Formula  Symmetry  Case  Theory  Remark  Result
HfSrP2  R3m, no. 160  substitutional Te impurity at the P site (6-fold site), 1-in-14 replacement  PBEsol  -  density of states within about 0.4 eV of the Fermi level 0.219 states/eV per atom
Zn4AuCa2Si3  P-4m2, no. 115  substitutional Hf impurity at the Ca site, 1-in-8 replacement  r²SCAN+SOC  -  density of states within about 0.4 eV of the Fermi level 0.235 states/eV per atom
InBi (indium monobismuthide)  P4/nmm, no. 129  substitutional Lu impurity at the In site, 6.25% Lu doping  HSE06  -  density of states within about 0.4 eV of the Fermi level 0.262 states/eV per atom
Ti9Al4Ga2  Cm  -  PBEsol  -  density of states within about 0.4 eV of the Fermi level 0.934 states/eV per atom; spin polarisation near the Fermi level -1.04 %; largest spin moment on one atom 0.375 μB; energy of mixing from Ti3Al2 and Ti3Ga2 in the R-3m structure 0.102 meV/atom
Bi2Fe  I4/mcm, no. 140  substitutional Cd impurity at the Bi site, 1-in-16 replacement  r2SCAN  -  density of states within about 0.4 eV of the Fermi level 0.597 states/eV per atom; spin polarisation near the Fermi level -41.61 %; largest spin moment on one atom 2.822 μB
Zr7C2N5  P-1, no. 2  neutral N on the C site, cell size N_atoms = 28  PBEsol  -  density of states within about 0.4 eV of the Fermi level 0.297 states/eV per atom
TiNb2Hf4C7  Imm2, no. 44  substitutional Ge impurity at the C site (site 3 of 7), 1-in-14 replacement  PBEsol  -  density of states within about 0.4 eV of the Fermi level 0.273 states/eV per atom
La5Tl3  C2/c  neutral Tl interstitial, 32-atom cell  TM  -  density of states within about 0.4 eV of the Fermi level 1.024 states/eV per atom
ordered SrPd2P0.5Sb1.5  P-4m2, no. 115  substitutional S impurity at the P site, 1-in-4 replacement  PBEsol  -  density of states within about 0.4 eV of the Fermi level 0.469 states/eV per atom
Ga4In3CdZn4  I4mm, no. 107  -  HSE06  -  density of states within about 0.4 eV of the Fermi level 0.340 states/eV per atom
ordered PtS0.25Se0.5Te1.25  P3m1, no. 156  -  r²SCAN+rVV10  -  density of states within about 0.4 eV of the Fermi level 0.332 states/eV per atom
BaPd2P4  I4/mmm  -  r2SCAN  -  density of states within about 0.4 eV of the Fermi level 0.261 states/eV per atom
WPO4F  C2/c, no. 15  -  WC  -  density of states within about 0.4 eV of the Fermi level 0.684 states/eV per atom
Cr2Pt9Cu  P4/mmm  -  PBEsol  -  density of states within about 0.4 eV of the Fermi level 1.112 states/eV per atom; spin polarisation near the Fermi level 37.83 %; largest spin moment on one atom 2.502 μB
SnGaMg5  P4/mmm, no. 123  -  optB88-vdW  doubtful  density of states within about 0.4 eV of the Fermi level 0.281 states/eV per atom
GaRu2Y5  Fmmm, no. 69  substitutional Cd impurity at the Ga site, 1-in-4 replacement  HSE06  -  density of states within about 0.4 eV of the Fermi level 0.577 states/eV per atom